Calculated properties

aminated monoclinic HfO2(001), with 3.8 bridging NH2 and 3.8 bridging OH per nm², etch step *Hf + *OH + HBr(g) → *Hf-Br + H2O(g) (HBr turning OH into H2O), 1.06 nm² cell by r2SCAN+rVV10 (remark: the surface is metastable, as it has a lower form) → net Bader charge on the reacting O atom at the saddle point -1.31 e, net Bader charge on the reacting Br atom at the saddle point -0.46 e, net Bader charge on the reacting H atom at the saddle point 0.37 e
hydroxylated (101) surface of α-cristobalite SiO2 with 4.9 single silanol groups nm⁻², etch step (*O)2(*S)SiF + H(g) → (*O)(*S)SiF• + *OH (H• breaking the Si-O back bond, from the O side; S in place of one of the site's O neighbours), lateral cell area of 1.63 nm² by r2SCAN+rVV10 → net Bader charge on the reacting O atom at the saddle point -1.56 e, net Bader charge on the reacting Si atom at the saddle point 2.90 e, net Bader charge on the reacting H atom at the saddle point 0.27 e
amorphous Al2O3 with 7.2 OH per 100 Å² of surface, reaction O-H* + MoO2Cl2 → O-MoO2Cl* + HCl at a full inhibitor layer of isopropanol (bound by iPrOH + OH* → C3H7O* + H2O; 3.6 per nm²), less one molecule per cell,, lateral cell area: 1.11 nm² by r2SCAN+rVV10 (remark: one patch of a glass that a learned potential made; the slab has a lower form) → Bader partial charge on the reacting O atom in the transition-state structure -1.35 e, Bader partial charge on the reacting H atom in the transition-state structure 0.49 e, Bader partial charge on the reacting Mo atom in the transition-state structure 2.56 e, Bader partial charge on the reacting Cl atom in the transition-state structure -0.55 e
amorphous Ta2O5 (OH density 4.7 nm⁻²) bearing the surface product of Mo(CO)6 → Mo(CO)5* + CO, reaction Mo(CO)5* + H2 → Mo(CO)5(H2) (which leaves the surface), lateral cell area: 1.27 nm² by r2SCAN+rVV10 (remark: one patch of a glass that a learned potential made; the slab has a lower form) → Bader partial charge on the reacting O atom in the transition-state structure -1.25 e, Bader partial charge on the reacting Mo atom in the transition-state structure 1.44 e
amorphous TiO2 with 4.1 OH per nm², reaction O-[C4H12NSi]* + MoCl5 → O-MoCl4* + [C4H12NSi]Cl* at a full inhibitor layer of bis(dimethylamino)dimethylsilane (bound by SiMe2(NMe2)2 + H* → SiC4H12N* + C2H7N; 2.0 per nm²), less one molecule per cell,, 1.46 nm² cell by r2SCAN+rVV10 (remark: an unconfirmed saddle; one patch of a glass that a learned potential made) → Bader partial charge on the reacting O atom in the transition-state structure -1.24 e, Bader partial charge on the reacting Si atom in the transition-state structure 2.99 e, Bader partial charge on the reacting Mo atom in the transition-state structure 2.23 e, Bader partial charge on the reacting Cl atom in the transition-state structure -0.63 e